A C atom (in a molecule with no bond to the surface; bonded to 2 O and C) of intact adsorbed CF3COOH on amorphous SiO2 with 4.1 Si-CH3 per nm² (coverage 0.69 per nm²) was studied in r2SCAN+rVV10 (remark: one small patch, and a learned potential made the glass), where its shortest C–O bond length equals 1.20 angstrom, its largest bond length d(C–O) equals 1.32 angstrom, its bond length d(C-C) equals 1.54 angstrom and its height relative to the topmost heavy atom of the surface before adsorption equals -1.1 angstrom.